First-principles data

Within r²SCAN, MnPd$_2$Pt (P4/mmm) is found to have a compression modulus of 181 GPa. Within r²SCAN+rVV10, Cs$_2$Ti$_2$S$_9$ (R3) is found to have a stiffness coefficient c$_{11}$ of 24.7 GPa, a stiffness coefficient c$_{12}$ of 14.1 GPa, a stiffness coefficient c$_{13}$ of 8.6 GPa, a stiffness coefficient c$_{33}$ of 72.7 GPa, a stiffness coefficient c$_{44}$ of 7.9 GPa and a stiffness coefficient c$_{14}$ of 0.6 GPa. La$_2$MgPt$_3$Sn$_4$ (P-4m2) was studied in r²SCAN, where its minimum platinum–tin bond distance d$_{min}$ equals 2.63 angstrom, its minimum magnesium–tin bond distance d$_{min}$ equals 2.77 angstrom and its minimum lanthanum–tin bond distance d$_{min}$ equals 3.44 angstrom. As$_2$Te$_2$S (R-3m) was studied in GW (G0W0 from r²SCAN), where its computed smallest valence-to-conduction band separation at the same k-point equals 1.00 eV, its renormalisation factor Z at the valence-band maximum equals 0.76, its QP renormalization factor Z$_{CBM}$ equals 0.77, its bandgap calculated with spin–orbit coupling (SOC) equals 0.74 eV and its computed spin-orbit-corrected direct band-gap energy equals 0.78 eV. La$_4$BiTe$_3$ (I4/mmm) was studied in r²SCAN+rVV10, where its minimum lanthanum–bismuth bond distance d$_{min}$ equals 3.25 angstrom and its minimum lanthanum–tellurium bond distance d$_{min}$ equals 3.25 angstrom. Y$_6$TeS$_{12}$ (R-3) was studied in r²SCAN, where its Y 4d orbital occupancy per atom equals 1.7, its Te 5s orbital occupancy per atom equals 1.7, its tellurium 5s band centre (filled states only, Fermi level at zero) equals -12.48 eV, its Te 5p orbital occupancy per atom equals 3.0, its S 3p orbital occupancy per atom equals 4.7 and its sulfur 3p band centre (filled states only, Fermi level at zero) equals -1.90 eV. Within r²SCAN+U, Ba6Y2Fe4O15 (P2/c) is found to have an average volume per atom of 16 Å³/atom. Within r²SCAN, Hf$_2$FeB$_2$ (Cmmm) is found to have a smallest boron–boron separation d$_{min}$ of 1.84 angstrom, a minimum iron–boron bond distance d$_{min}$ of 2.42 angstrom and a minimum hafnium–boron bond distance d$_{min}$ of 2.48 angstrom. Rb$_2$AgCrSe$_4$ (Fddd) was studied in r²SCAN+rVV10, where its 4d-projected local density of states at the Fermi level per eV per silver atom equals 0.11, its 3d-projected local density of states at the Fermi level per eV per chromium atom equals 1.37 and its 4p-projected local density of states at the Fermi level per eV per selenium atom equals 0.44. Within r²SCAN, V$_{12}$AlSb$_3$ (Pmmm) is found to have a Sb 5p orbital occupancy per atom of 3.7 and an antimony 5p band centre (filled states only, Fermi level at zero) of -4.39 eV. Ba$_3$CeTiS$_6$ (R-3c) was studied in HSE06, where its computed VBM–CBM gap equals 2.0 eV. HfTiFe (Imma) was studied in r²SCAN, where its unscreened Drude plasma frequency ħω_p equals 2.86 eV, its lowest bare plasma energy over all polarisations equals 2.35 eV, its lowest plasmon frequency equals 8.72 eV, its solar energy absorption of an opaque layer equals 40 %, its T$_{lum}$ (film thickness 10 nm) equals 17 % and its hyperbolic bandwidth equals 0.00 eV.